First-principles data

hexagonal CuFe (space group P$\bar{6}$m2), -3% biaxial strain in the (10-10) plane, other dimensions held / EAM (force field) / E$_{strain}$ 21.35 meV per atom / mean in-plane stress (negative in compression) -10.16 GPa